Within DFT-r2SCAN, the 193Ir nuclear gamma resonance (NGR) spectrum of Zr2Ni2IrPtAl2 [No. 115] is found to have an electric quadrupole splitting at the iridium nucleus of 0.12 mm/s, a Vzz at the Ir nucleus of 0.71 ×10²¹ V/m² and an asymmetry parameter of the electric field gradient at Ir of 0.77. Within DFT-r2SCAN, the 193Ir nuclear gamma resonance (NGR) spectrum of ScNiIrSi3 [No. 139] is found to have an electric quadrupole splitting at the iridium nucleus of 3.14 mm/s, a Vzz at the Ir nucleus of 20.4 ×10²¹ V/m² and an asymmetry parameter of the electric field gradient at Ir of 0.00. Within DFT-r2SCAN, the 197Au nuclear gamma resonance (NGR) spectrum of UAu2Sn [No. 139] is found to have an electric quadrupole splitting at the gold nucleus of -0.14 mm/s, a Vzz at the Au nucleus of -1.33 ×10²¹ V/m² and an asymmetry parameter of the electric field gradient at Au of 0.09. The 193Ir nuclear gamma resonance (NGR) spectrum of La2IrZn2 [No. 12] was studied in DFT-r2SCAN, where its electric quadrupole splitting at the iridium nucleus equals -6.03 mm/s, its Vzz at the Ir nucleus equals -37.7 ×10²¹ V/m² and its asymmetry parameter of the electric field gradient at Ir equals 0.47. The 193Ir nuclear gamma resonance (NGR) spectrum of Zr3RhIrAuZn3 [No. 174] was studied in DFT-r2SCAN, where its electric quadrupole splitting at the iridium nucleus equals 5.65 mm/s, its Vzz at the Ir nucleus equals 36.6 ×10²¹ V/m² and its asymmetry parameter of the electric field gradient at Ir equals 0.00. Within DFT-r2SCAN, the 197Au nuclear gamma resonance (NGR) spectrum of AuAsO3 [No. 12] is found to have an electric quadrupole splitting at the gold nucleus of -1.73 mm/s, a Vzz at the Au nucleus of -16.3 ×10²¹ V/m² and an asymmetry parameter of the electric field gradient at Au of 0.00. Within DFT-r2SCAN, the 197Au nuclear gamma resonance (NGR) spectrum of Ca2Au2Sn3 [No. 12] is found to have an electric quadrupole splitting at the gold nucleus of 0.24 mm/s, a Vzz at the Au nucleus of 2.02 ×10²¹ V/m² and an asymmetry parameter of the electric field gradient at Au of 0.95. The 197Au nuclear gamma resonance (NGR) spectrum of Sr2AuTe [No. 63] was studied in r²SCAN+rVV10, where its electric quadrupole splitting at the gold nucleus equals 1.31 mm/s, its Vzz at the Au nucleus equals 11.1 ×10²¹ V/m² and its asymmetry parameter of the electric field gradient at Au equals 0.88. The 197Au nuclear gamma resonance (NGR) spectrum of YAu [No. 62] was studied in DFT-r2SCAN, where its electric quadrupole splitting at the gold nucleus equals 2.10 mm/s, its Vzz at the Au nucleus equals 17.9 ×10²¹ V/m² and its asymmetry parameter of the electric field gradient at Au equals 0.81. The 193Ir nuclear gamma resonance (NGR) spectrum of Sr2IrAu3Ga4 [No. 115] was studied in DFT-r2SCAN, where its electric quadrupole splitting at the iridium nucleus equals -0.67 mm/s, its Vzz at the Ir nucleus equals -4.36 ×10²¹ V/m² and its asymmetry parameter of the electric field gradient at Ir equals 0.00. Within DFT-r2SCAN, the 197Au nuclear gamma resonance (NGR) spectrum of AuTa2S4 [No. 44] is found to have an electric quadrupole splitting at the gold nucleus of -4.80 mm/s, a Vzz at the Au nucleus of -45.1 ×10²¹ V/m² and an asymmetry parameter of the electric field gradient at Au of 0.10. The 197Au nuclear gamma resonance (NGR) spectrum of Ca4AuInPb2 [No. 166] was studied in DFT-r2SCAN, where its electric quadrupole splitting at the gold nucleus equals 0.26 mm/s, its Vzz at the Au nucleus equals 2.42 ×10²¹ V/m² and its asymmetry parameter of the electric field gradient at Au equals 0.00. Within DFT-r2SCAN, the 193Ir nuclear gamma resonance (NGR) spectrum of AcIrSbO [No. 129] is found to have an electric quadrupole splitting at the iridium nucleus of 0.12 mm/s, a Vzz at the Ir nucleus of 0.81 ×10²¹ V/m² and an asymmetry parameter of the electric field gradient at Ir of 0.00. The 197Au nuclear gamma resonance (NGR) spectrum of Sr8MgAu2 [No. 12] was studied in DFT-r2SCAN, where its electric quadrupole splitting at the gold nucleus equals -0.74 mm/s, its Vzz at the Au nucleus equals -6.74 ×10²¹ V/m² and its asymmetry parameter of the electric field gradient at Au equals 0.46. Within DFT-r2SCAN, the 197Au nuclear gamma resonance (NGR) spectrum of Ba3Au2Ga2 [No. 71] is found to have an electric quadrupole splitting at the gold nucleus of -3.17 mm/s, a Vzz at the Au nucleus of -29.1 ×10²¹ V/m² and an asymmetry parameter of the electric field gradient at Au of 0.40. The 193Ir nuclear gamma resonance (NGR) spectrum of ordered Ta0.5Nb0.5Ir [No. 123] was studied in DFT-r2SCAN, where its electric quadrupole splitting at the iridium nucleus equals 0.63 mm/s, its Vzz at the Ir nucleus equals 4.07 ×10²¹ V/m² and its asymmetry parameter of the electric field gradient at Ir equals 0.12. Within DFT-r2SCAN, the 197Au Mössbauer spectrum of Zr2AuC [Cmcm] is found to have an electric quadrupole splitting at the gold nucleus of 2.12 mm/s, a Vzz at the Au nucleus of 19.6 ×10²¹ V/m² and an asymmetry parameter of the electric field gradient at Au of 0.32. Within r²SCAN+rVV10, the 197Au nuclear gamma resonance (NGR) spectrum of Rb2AuSbS4 [No. 57] is found to have an electric quadrupole splitting at the gold nucleus of -5.91 mm/s, a Vzz at the Au nucleus of -55.7 ×10²¹ V/m² and an asymmetry parameter of the electric field gradient at Au of 0.04. Within DFT-r2SCAN, the 197Au nuclear gamma resonance (NGR) spectrum of Ac2AuO2 [No. 139] is found to have an electric quadrupole splitting at the gold nucleus of 3.23 mm/s, a Vzz at the Au nucleus of 30.5 ×10²¹ V/m² and an asymmetry parameter of the electric field gradient at Au of 0.00. Within DFT-r2SCAN, the 193Ir Mössbauer spectrum of BaIr2AsP [I4mm] is found to have an electric quadrupole splitting at the iridium nucleus of -0.94 mm/s, a Vzz at the Ir nucleus of -5.74 ×10²¹ V/m² and an asymmetry parameter of the electric field gradient at Ir of 0.61. The 197Au nuclear gamma resonance (NGR) spectrum of Ba2AuGaP [No. 11] was studied in r²SCAN+rVV10, where its electric quadrupole splitting at the gold nucleus equals 5.05 mm/s, its Vzz at the Au nucleus equals 43.2 ×10²¹ V/m² and its asymmetry parameter of the electric field gradient at Au equals 0.80. The 197Au Mössbauer spectrum of WPtAu [P4/nmm] was studied in DFT-r2SCAN, where its electric quadrupole splitting at the gold nucleus equals 0.72 mm/s, its Vzz at the Au nucleus equals 6.81 ×10²¹ V/m² and its asymmetry parameter of the electric field gradient at Au equals 0.00. Within DFT-r2SCAN, the 197Au Mössbauer spectrum of SrYAuS3 [P21/m] is found to have an electric quadrupole splitting at the gold nucleus of 2.86 mm/s, a Vzz at the Au nucleus of 26.9 ×10²¹ V/m² and an asymmetry parameter of the electric field gradient at Au of 0.12. The 197Au nuclear gamma resonance (NGR) spectrum of BaAuGa2Sn [No. 107] was studied in DFT-r2SCAN, where its electric quadrupole splitting at the gold nucleus equals 0.04 mm/s. The 197Au nuclear gamma resonance (NGR) spectrum of Mg6Pd2Au [No. 164] was studied in DFT-r2SCAN, where its electric quadrupole splitting at the gold nucleus equals 0.42 mm/s, its Vzz at the Au nucleus equals 3.93 ×10²¹ V/m² and its asymmetry parameter of the electric field gradient at Au equals 0.00. Within r²SCAN+rVV10, the 197Au nuclear gamma resonance (NGR) spectrum of RbCdAuS2 [No. 54] is found to have an electric quadrupole splitting at the gold nucleus of -5.96 mm/s, a Vzz at the Au nucleus of -55.5 ×10²¹ V/m² and an asymmetry parameter of the electric field gradient at Au of 0.28. The 197Au Mössbauer spectrum of BaAuInGe2 [I4mm] was studied in DFT-r2SCAN, where its electric quadrupole splitting at the gold nucleus equals -0.19 mm/s, its Vzz at the Au nucleus equals -1.80 ×10²¹ V/m² and its asymmetry parameter of the electric field gradient at Au equals 0.00. The 193Ir nuclear gamma resonance (NGR) spectrum of Sc2IrPtIn4 [No. 38] was studied in DFT-r2SCAN, where its electric quadrupole splitting at the iridium nucleus equals 2.26 mm/s, its Vzz at the Ir nucleus equals 14.5 ×10²¹ V/m² and its asymmetry parameter of the electric field gradient at Ir equals 0.28. The 197Au nuclear gamma resonance (NGR) spectrum of V4Au2CN [No. 164] was studied in DFT-r2SCAN, where its electric quadrupole splitting at the gold nucleus equals -2.22 mm/s, its Vzz at the Au nucleus equals -21.0 ×10²¹ V/m² and its asymmetry parameter of the electric field gradient at Au equals 0.00. The 193Ir nuclear gamma resonance (NGR) spectrum of LaIr2P2 [No. 139] was studied in DFT-r2SCAN, where its electric quadrupole splitting at the iridium nucleus equals 0.88 mm/s, its Vzz at the Ir nucleus equals 5.71 ×10²¹ V/m² and its asymmetry parameter of the electric field gradient at Ir equals 0.00. Within DFT-r2SCAN, the 197Au Mössbauer spectrum of HfNiAu [Cmcm] is found to have an electric quadrupole splitting at the gold nucleus of -1.89 mm/s, a Vzz at the Au nucleus of -17.7 ×10²¹ V/m² and an asymmetry parameter of the electric field gradient at Au of 0.23. Within DFT-r2SCAN, the 193Ir nuclear gamma resonance (NGR) spectrum of NdIr4B4 [No. 86] is found to have an electric quadrupole splitting at the iridium nucleus of -1.98 mm/s, a Vzz at the Ir nucleus of -11.6 ×10²¹ V/m² and an asymmetry parameter of the electric field gradient at Ir of 0.84.